Calculated properties

Ga2O3(010) (β phase, hydroxylated, terminal OH 5.8/nm², bridging OH 5.8/nm²), band of the Ga-O stretch of OH bonded to Ga (the 3rd highest in wavenumber of 3 such; 2 modes per cell), 1.4 nm² supercell
functional: r²SCAN+rVV10
remark: noisy force constants
Cartesian spring constant between the bonded atoms along the internuclear axis: 10.4 eV/Å²
contrib. of named motion to band: 62 %